r²SCAN gives the Frank partial of interstitial type in ZnS (space group F-43m) (Burgers vector 1/3⟨111⟩, line along ⟨110⟩, fault plane (111), lowest core structure found, dipole array with cores 19 Å apart) (remark: not checked against measurements) an E_core (rc = b, mean of S and Zn cores) of 0.907 eV/Å, an average line energy of the S- and Zn-terminated dislocation cores, sum of core, elastic strain and fault terms of 1.055 eV/Å, an elastic energy prefactor Kb²/(4π) of the dislocation line of 0.260 eV/Å and an excess volume per unit length, mean of the S and Zn cores of 0.8 Å³/Å. GGA-PBEsol gives the basal ⟨a⟩ edge dislocation in Zr (space group P63/mmc) (Burgers vector 1/3⟨11-20⟩, line along ⟨1-100⟩, glide plane (0001), dipole array with cores 27 Å apart) (remark: not checked against measurements; includes a splitting whose width the cell sets) a dislocation core energy per unit length (core radius rc = b) of 0.195 eV/Å. r²SCAN gives the Frank partial of vacancy type in AlSb (space group F-43m) (Burgers vector 1/3⟨111⟩, line along ⟨110⟩, fault plane (111), lowest core structure found, dipole array with cores 18 Å apart) (remark: not checked against measurements; a split core, whose energy depends on the cell) an E_core (rc = b, mean of Al and Sb cores) of 0.588 eV/Å and an average line energy of the Al- and Sb-terminated dislocation cores, sum of core, elastic strain and fault terms of 0.762 eV/Å. r²SCAN gives the basal 90° Shockley partial in GaN (space group P63mc) (Burgers vector 1/3⟨1-100⟩, line along ⟨11-20⟩, glide plane (0001), lowest core structure found, dipole array with cores 15 Å apart) (remark: not checked against measurements; a split core, whose energy depends on the cell) an E_core (rc = b, mean of Ga and N cores) of 0.689 eV/Å and an average line energy of the Ga- and N-terminated dislocation cores, sum of core, elastic strain and fault terms of 1.238 eV/Å. r²SCAN predicts that the perfect 60° dislocation in GaSb (space group F-43m) (Burgers vector 1/2⟨110⟩, line along ⟨110⟩, glide plane (111), core structure: Ga core: glide set, with a 5/7 ring and a single period; Sb core: glide set, with a 5/7 ring and its core atoms paired along the line, dipole array with cores 21 Å apart) (remark: not checked against measurements) has an E_core (rc = b, mean of Ga and Sb cores) of 0.224 eV/Å, a total dislocation energy per unit length, core plus elastic, averaged over the Ga and Sb cores of 0.786 eV/Å, an elastic energy prefactor Kb²/(4π) of the dislocation line of 0.396 eV/Å and an excess volume per unit length, mean of the Ga and Sb cores of 2.2 Å³/Å. GGA-PBEsol gives the ⟨100⟩ edge dislocation in Ta (space group Im-3m) (Burgers vector ⟨100⟩, line along ⟨011⟩, glide plane (011), dipole array with cores 23 Å apart) (remark: not checked against measurements) a dislocation core energy per unit length (core radius rc = b) of 0.635 eV/Å, a dislocation energy per unit length, including core and elastic contributions of 1.537 eV/Å, an elastic energy prefactor Kb²/(4π) of the dislocation line of 0.551 eV/Å and a volume change per unit length of dislocation of 2.4 Å³/Å. r²SCAN gives the perfect screw dislocation in ZnSe (space group F-43m) (Burgers vector 1/2⟨110⟩, line along ⟨110⟩, lowest core structure found, dipole array with cores 20 Å apart) (remark: not checked against measurements) a dislocation core energy per unit length (core radius rc = b) of 0.307 eV/Å, a dislocation energy per unit length, including core and elastic contributions of 0.555 eV/Å, an elastic energy prefactor Kb²/(4π) of the dislocation line of 0.221 eV/Å and a volume change per unit length of dislocation of 2.1 Å³/Å. r²SCAN predicts that the perfect screw dislocation in GaP (space group F-43m) (Burgers vector 1/2⟨110⟩, line along ⟨110⟩, core structure: glide set, reconstructed with a double period, dipole array with cores 19 Å apart) (remark: not checked against measurements) has a dislocation core energy per unit length (core radius rc = b) of 0.469 eV/Å, a dislocation energy per unit length, including core and elastic contributions of 0.905 eV/Å, an elastic energy prefactor Kb²/(4π) of the dislocation line of 0.403 eV/Å and a volume change per unit length of dislocation of 2.3 Å³/Å. RPBE gives the 1/2⟨110⟩ 60° dislocation in Ni (space group Fm-3m) (Burgers vector 1/2⟨110⟩, line along ⟨110⟩, glide plane (111), dipole array with cores 21 Å apart) (remark: not checked against measurements; includes a splitting whose width the cell sets) a dislocation core energy per unit length (core radius rc = b) of 0.140 eV/Å.